Simulation summary

crystal  case  theory  remark  on-site force constant of Co (softest direction) [eV/Å²]  on-site force constant of Co (intermediate direction) [eV/Å²]  on-site force constant of Co (stiffest direction) [eV/Å²]
Si  substitutional Co impurity, neutral, 1 unpaired electron  GGA-PBEsol  rough, as its electronic state depends on the k-points  12.7  12.7  15.7